DFT results

* Cu in Fm3̄m, substitutional-interstitial Mn-B pair (Mn on the Cu site), supercell with 108 lattice sites: r2SCAN meta-GGA Mn-B distance (in the most stable configuration found) 2.06 Å